First-principles data

Calculations on Ac₂GeBr₂ [P-3m1] with r²SCAN+rVV10 yield a volume of 36.1 A^3/atom.
Calculations on MnNi₂Ga₂ [P-3m1] with r2SCAN yield an unsigned quadrupole coupling constant (QCC) of Ni of 2.36 MHz, a maximum nickel nuclear quadrupole resonance (NQR) frequency of 1.18 MHz, a principal component of the electric field gradient at the gallium site of -7.03 ×10²¹ V/m², a Ga-site field-gradient asymmetry parameter of 0.00, an unsigned quadrupole coupling constant (QCC) of Ga of 29.1 MHz and a maximum gallium nuclear quadrupole resonance (NQR) frequency of 14.5 MHz.
Calculations on Y₈MgS₄ [I4/m] with r²SCAN+rVV10 yield a worst-axis ρ0λ of 33.4 ×10⁻¹⁶ Ω m².
Calculations on NbVWMo2 [P21/m] with r2SCAN yield a stiffness coefficient c11 of 383 GPa, a stiffness coefficient c12 of 170 GPa, a stiffness coefficient c13 of 182 GPa, a stiffness coefficient c22 of 359 GPa, a stiffness coefficient c23 of 208 GPa and a stiffness coefficient c33 of 351 GPa.
Calculations on CaLa₂ThN₄ [I4/mmm] with r²SCAN shifted to the HSE06 gap+SOC yield a computed optical absorption onset relative to Eg of 0.78 eV, a photon energy hν at the 10 per micron onset of direct absorption of 2.29 eV, an optical absorption coefficient for vertical transitions at a wavelength of 589 nm of 7.9 per μm and a theoretical maximum power conversion efficiency of a 0.5 μm thick solar cell from direct absorption of 17.1 %.
With r2SCAN, we obtain for Ca₃ZnAl₃Ge₂ [P-62m] an ε2 at 0.5 eV excluding the intraband (Drude) term of 22, an ε2 at 0.75 eV excluding the intraband (Drude) term of 9.5, an ε2 at 1 eV excluding the intraband (Drude) term of 19, an ε2 at 1.25 eV excluding the intraband (Drude) term of 36, an ε2 at 1.5 eV excluding the intraband (Drude) term of 33 and an ε2 at 2 eV excluding the intraband (Drude) term of 27.
Calculations on ZnGa₄Bi [C2/m] with r2SCAN yield an average partial charge on zinc by Bader partitioning of 0.10 e, an average partial charge on gallium by Bader partitioning of -0.02 e and an average partial charge on bismuth by Bader partitioning of -0.04 e.
Calculations on CsPuSeF₂ [Cmcm] with r²SCAN+rVV10 yield an average Bader volume per Cs atom of 35.2 Å3, an average Bader volume per Pu atom of 20.6 Å3, an average Bader volume per Se atom of 36.9 Å3 and an average Bader volume per F atom of 16.8 Å3.
With r2SCAN, we obtain for La₆PaO₁₂ [R-3] a Js of 0.036 T and a Fermi-level spin polarization of -96 %.
With r²SCAN+U, we obtain for NiPtTeO₆ [P4₂nm] a bulk modulus B0 of 213 GPa.
With r2SCAN, we obtain for La₂Ni₃AlGe₄ [P-4m2] an unscreened intraband plasma energy of 4.17 eV, a smallest eigenvalue of the unscreened plasma frequency tensor of 2.37 eV, a lowest plasmon energy of 15.13 eV, an αs (opaque sample) of 47 %, a luminous transmittance of a 10 nm thick film of 29 % and a hyperbolic bandwidth of 0.00 eV.
Calculations on PdCu₃Ga₃ [P6₃/m] with r2SCAN yield an electron occupation of the 4p subshell per gallium atom of 2.4 and a gallium 4p band centre (filled states only, Fermi level at zero) of -4.30 eV.
With r²SCAN+U, we obtain for MnTi₃O₈ [P6₃mc] a Js of 0.27 T.
Calculations on MnSnTeO₆ [P-31c] with r²SCAN+U yield a ∂Eg/∂p of -29.3 meV/GPa, a computed slope of Eg versus the natural logarithm of volume of 3.36 eV, a computed dE_g^dir/d ln V of 3.36 eV, a slope of ln(magnetic moment) vs. ln(volume) of 0.05 and a bulk modulus of 115 GPa.
Calculations on Nb₄NiB [P4/mcc] with r2SCAN yield a bulk modulus B0 of 213 GPa.
With r2SCAN, we obtain for Sc4Ir2Pt [R-3m] an ε2 at 0.5 eV excluding the intraband (Drude) term of 17, an ε2 at 0.75 eV excluding the intraband (Drude) term of 17, an ε2 at 1 eV excluding the intraband (Drude) term of 23, an ε2 at 1.25 eV excluding the intraband (Drude) term of 24, an ε2 at 1.5 eV excluding the intraband (Drude) term of 25 and an ε2 at 2 eV excluding the intraband (Drude) term of 27.
With r2SCAN, we obtain for YRhPt [Imma] an unscreened plasma frequency of 4.10 eV, a square root of the mean-square Fermi velocity of 3.90 ×10⁵ m/s, a product of resistivity and mean free path of 12.6 ×10⁻¹⁶ Ω m², an ωp,min of 3.81 eV, an ωp,max of 4.35 eV and a resistivity–mean free path product along the best axis of 11.9 ×10⁻¹⁶ Ω m².
With r²SCAN+rVV10, we obtain for Ta2Se3 [C2/m] an electron occupation of the 5d subshell per tantalum atom of 4.0, a tantalum 5d band centre (filled states only, Fermi level at zero) of -2.94 eV, an electron occupation of the 4p subshell per selenium atom of 4.3 and a selenium 4p band centre (filled states only, Fermi level at zero) of -3.79 eV.
Calculations on AgTaS₃ [Cmcm] with HSE06+SOC yield an electron effective mass of 0.49 m₀.
With r2SCAN, we obtain for CaRuF₆ [R-3] a volume of 15.0 A^3/atom.
Calculations on CaMnOSe [Cmc2₁] with r2SCAN yield a shear modulus of 30.2 GPa, a Young's modulus E of 78.5 GPa, a Poisson's ratio (μ) of 0.30, a density of 4.04 g/cc, a bulk modulus of 65.0 GPa and a universal anisotropy index A^U of 0.41.
Calculations on Mn₂AuN [P2₁/m] with r2SCAN yield an electronic density of states at the Fermi level N(EF) of 0.34 per eV per atom.
Calculations on Ba₂Sr₂Bi₂Se [I4/mmm] with r²SCAN shifted to the HSE06 gap+SOC yield a computed optical absorption onset relative to Eg of 0.11 eV, a photon energy hν at the 10 per micron onset of direct absorption of 1.32 eV, an optical absorption coefficient for vertical transitions at a wavelength of 589 nm of 28 per μm and a theoretical maximum power conversion efficiency of a 0.5 μm thick solar cell from direct absorption of 14.5 %.
With r2SCAN, we obtain for MgCoCrS₄ [Imma] a volume of 17.7 A^3/atom.